Calculated properties

hexagonal TaWS4 (P-6m2, No. 187), Nb replacing Ta (Nb_Ta), 1 out of 4 / LDA / density of states within about 0.4 eV of the Fermi level 0.337 states/eV per atom
hexagonal InMnO3 (P63/mmc, No. 194), neutral Mn monovacancy (V_Mn), 30-atom supercell, referenced to the pure elements / PBEsol (remark: not the ground state) / formation energy 2.85 eV
InGa2Al3N6 (Cm), (010) surface, 4.8 Å film / PBEsol / electron affinity 4.24 eV
HfVSi (P4/nmm), Al substituting for Si, 1 in 8 / SevenNet-0 (machine-learned potential) / substitution energy 1.72 eV
rhombohedral In2Ga2AlAs5 (R3m, No. 160), neutral In antisite on the As site (In_As) (next to 1 Al and 3 In), supercell size: 40 atoms / PBE+D3(BJ) / largest spin moment on one atom 0.000 μB
rhombohedral ordered Sn0.4Si0.6C (R3m, No. 160), Ga replacing Si (Ga_Si) (site 2 of 3), 1 out of 9 / PBEsol / lattice constant a 3.282 Å / lattice constant c 40.72 Å / change in volume per atom 1.173 %
Au (Fm-3m), Co substituting for Au, 12.5% Co / rSCAN / density of states within about 0.4 eV of the Fermi level 0.335 states/eV per atom / spin polarisation near the Fermi level -11.43 % / net spin moment of the cell 2.13 μB / largest spin moment on one atom 2.002 μB
(010) monoclinic HfGeN2O surface (Cc, No. 9), film thickness 9.3 Å / PBE / surface energy 1.33 J/m²
tetragonal SnTiO4 (I41md, No. 109) / PET-OMAD-S (machine-learned potential) / volume 11.3 Å³ per atom
(100) tetragonal K2PtH4 surface (I4/mmm, No. 139), film thickness 11.3 Å / PBEsol / theoretical band gap 2.53 eV
orthorhombic AuCuSn2 (Imm2, No. 44) / PBE (remark: doubtful: it includes the strain energy of another functional's geometry) / formation energy -0.03 eV per atom
rutile CrO2 (P42/mnm), (100) surface, 6.6 Å film / PET-OMat-S (machine-learned potential) / surface energy 1.23 J/m²
tetragonal Sc2AlRu (P4/mmm, No. 123) / PBE / volume 17.8 Å³ per atom
monoclinic Ga3Al2InSb6 (Cm, No. 8) / r²SCAN+rVV10 (remark: doubtful: it includes the strain energy of another functional's geometry) / energy of mixing from GaAlSb2 and GaInSb2 in the Cm structure 7.029 meV/atom
Ag3Al4 (C2/m), (100) surface, 5.7 Å film / PBEsol / density of states within about 0.2 eV of the Fermi level 0.385 states/eV per atom
MgAg2Cd (Fm-3m), neutral Mg vacancy, 32-atom cell, from the pure elements / PBEsol / formation energy 1.67 eV
MnP-type CrP (Pnma), (100) surface, 7.9 Å film / SevenNet-0 (machine-learned potential) / surface energy 1.92 J/m²
rhombohedral TiNbC2 (R-3m, No. 166) / revPBE / density of states within about 0.4 eV of the Fermi level 0.320 states/eV per atom
monoclinic SnGeSi4 (P21, No. 4), neutral Si monovacancy (V_Si) (next to 2 Ge and 2 Sn), 24-atom supercell, referenced to the pure elements / r2SCAN / formation energy 2.11 eV
Ag2NiSn, slab cut parallel to the (100) plane, roughly 9 angstroms thick, using the ordered phase's crystallographic axes, outermost nickel atoms replaced by gold / PBEsol / work function 4.78 eV
HfN (P63/mmc), (10-10) surface, 5.4 Å film / vdW-DF-C09 / density of states within about 0.2 eV of the Fermi level 0.294 states/eV per atom
Mo2S3Te, sheet / LDA / hole mass (harmonic mean over directions) 1.490 m_e
(11-20) rhombohedral ordered Cd0.5Zn0.5S surface (R3m, No. 160), film thickness 4.0 Å / PBE / electron affinity 3.73 eV
Ca2Be4AsP3 (Cm) / PBE (remark: doubtful) / static dielectric constant 15.7
theta-TaN (P-6m2, No. 187) / PBEsol / density of states within about 0.4 eV of the Fermi level 0.057 states/eV per atom
(11-20) hexagonal LuLa surface (P-6m2, No. 187), film thickness 10.6 Å / PET-OMat-S (machine-learned potential) / surface energy 0.79 J/m²
Zn2SiGeN4 (Pc) / PBEsol / mean distance from Ge to its 4 nearest neighbours 1.861 Å / mean distance from Si to its 4 nearest neighbours 1.754 Å
Mg2CdZn3O6 (P31m), (10-10) surface, 5.0 Å film / r2SCAN / theoretical smallest direct gap 2.281 eV
W2GeSi3 (Amm2), (010) surface, 6.9 Å film / PBEsol / work function 4.43 eV
tetragonal Y2BiO2 (I4/mmm, No. 139), neutral O monovacancy (V_O), supercell size: 25 atoms / PBE / density of states within about 0.4 eV of the Fermi level 0.235 states/eV per atom
wurtzite ZnSe (P63mc), (10-10) surface, 10.5 Å film / r2SCAN / theoretical smallest direct gap 2.237 eV; vs observed: bulk ZnSe (wurtzite, P63mc): band gap 2.8 eV (0 K, direct)
Mg4SSe3 (R3m), (11-20) surface, 8.2 Å film / LDA / ionization energy 6.48 eV